First-principles data

Within optB86b-vdW, LiO<sub>2</sub> (C2/m) is found to have a ρ of 1.93 g/cm^3.
Within r2SCAN, Al<sub>3</sub>GeMg (P4/nmm) is found to have a ρ of 3.38 g/cm^3, a ΔE vs. competing phases of 63 meV per atom, a crystal binding energy relative to isolated atoms of 3.32 eV/atom and a Fermi-level density of states of 0.28 per eV per atom.
Within r2SCAN, Ge<sub>2</sub>O<sub>6</sub>Ti (P-31m) is found to have a ρ of 5.57 g/cm^3, a ΔE vs. competing phases of 68 meV per atom and a crystal binding energy relative to isolated atoms of 5.53 eV/atom.
O<sub>3</sub>Ti<sub>2</sub> (Pbcn) was studied in PBEsol, where its ρ equals 4.82 g/cm^3 and its Fermi-level density of states equals 0.59 per eV per atom. Measurements on O3Ti2 (R-3c) find a density of 4.585 g/cm³ (X-ray density).
ordered GeI<sub>0.5</sub>Cl<sub>3.5</sub> (Cm) was studied in rev-vdW-DF2, where its ρ equals 2.72 g/cm^3.
CoGa<sub>5</sub>Sc (P4/mmm) was studied in r2SCAN, where its ρ equals 6.81 g/cm^3, its ΔE vs. competing phases equals -25 meV per atom, its crystal binding energy relative to isolated atoms equals 3.71 eV/atom and its Fermi-level density of states equals 0.29 per eV per atom.
HgICl (I212121) was studied in r²SCAN+rVV10, where its ρ equals 5.87 g/cm^3 and its crystal binding energy relative to isolated atoms equals 1.72 eV/atom.
BaN<sub>2</sub> (I4/mmm) was studied in r²SCAN+rVV10, where its ρ equals 4.99 g/cm^3, its ΔE vs. competing phases equals -249 meV per atom and its Fermi-level density of states equals 0.12 per eV per atom.
Within r²SCAN+rVV10, CaGeTe<sub>2</sub> (P4/mmm) is found to have a ρ of 5.20 g/cm^3 and a crystal binding energy relative to isolated atoms of 3.74 eV/atom.
Within r²SCAN+rVV10, Cs<sub>2</sub>SiTe<sub>4</sub>Zn (P2/c) is found to have a ρ of 4.62 g/cm^3, a ΔE vs. competing phases of -4 meV per atom and a crystal binding energy relative to isolated atoms of 3.03 eV/atom.
Within r²SCAN+rVV10, HRbSe (R3m) is found to have a ρ of 3.25 g/cm^3 and a crystal binding energy relative to isolated atoms of 2.78 eV/atom.
LaN (Cmcm) was studied in r2SCAN, where its ρ equals 6.44 g/cm^3 and its crystal binding energy relative to isolated atoms equals 5.74 eV/atom. In the lab, LaN (Fm-3m) shows a density of 6.73 g/cm³ and a cohesive energy of 289 kcal/mol (six-coordinate structure).
Within r²SCAN+rVV10, YB3O6 (Pbcn) is found to have a ρ of 3.75 g/cm^3, a ΔE vs. competing phases of 2 meV per atom and a crystal binding energy relative to isolated atoms of 7.01 eV/atom.
Br<sub>2</sub>Cs<sub>3</sub>GeI<sub>3</sub> (Amm2) was studied in r2SCAN, where its ρ equals 3.90 g/cm^3, its ΔE vs. competing phases equals 2 meV per atom and its crystal binding energy relative to isolated atoms equals 2.80 eV/atom.
Within r2SCAN, ordered In<sub>0.25</sub>Ga<sub>0.75</sub> (R-3m) is found to have a ρ of 6.51 g/cm^3, a ΔE vs. competing phases of 91 meV per atom, a crystal binding energy relative to isolated atoms of 2.64 eV/atom and a Fermi-level density of states of 0.34 per eV per atom.
LuPdGa2 (Cmcm) was studied in r2SCAN, where its ρ equals 9.91 g/cm^3, its ΔE vs. competing phases equals -33 meV per atom, its crystal binding energy relative to isolated atoms equals 4.34 eV/atom and its Fermi-level density of states equals 0.34 per eV per atom.
Within r2SCAN, Mg<sub>3</sub>SrTl (I4mm) is found to have a ρ of 4.20 g/cm^3, a ΔE vs. competing phases of 84 meV per atom, a crystal binding energy relative to isolated atoms of 1.95 eV/atom and a Fermi-level density of states of 0.67 per eV per atom.
Li3PdHF2 (R3m) was studied in r2SCAN, where its ρ equals 4.27 g/cm^3, its crystal binding energy relative to isolated atoms equals 3.77 eV/atom and its Fermi-level density of states equals 0.087 per eV per atom.
AlLiMg<sub>2</sub> (Fm-3m) was studied in r2SCAN, where its ρ equals 1.79 g/cm^3, its crystal binding energy relative to isolated atoms equals 2.22 eV/atom and its Fermi-level density of states equals 0.294 per eV per atom.
Al<sub>2</sub>BaO<sub>4</sub> (I-4) was studied in r2SCAN, where its ρ equals 3.80 g/cm^3, its ΔE vs. competing phases equals 55 meV per atom and its crystal binding energy relative to isolated atoms equals 6.21 eV/atom. Experimentally, Al2BaO4 (P63) has a density of 3.99 g/cm³.
Within r2SCAN, AlTh2TaO8 (P2) is found to have a ρ of 8.64 g/cm^3, a ΔE vs. competing phases of 67 meV per atom and a crystal binding energy relative to isolated atoms of 7.48 eV/atom.
CsHgCl3 (I4/mmm) was studied in r²SCAN+rVV10, where its ρ equals 4.86 g/cm^3, its ΔE vs. competing phases equals -8 meV per atom and its crystal binding energy relative to isolated atoms equals 2.59 eV/atom.
Li<sub>2</sub>N<sub>2</sub>Ta (P-3m1) was studied in r2SCAN, where its ρ equals 7.98 g/cm^3 and its Fermi-level density of states equals 0.22 per eV per atom.
double perovskite Ba2MgWO6 (Fm-3m) was studied in r²SCAN+U, where its ρ equals 7.19 g/cm^3 and its ΔE vs. competing phases equals -54 meV per atom.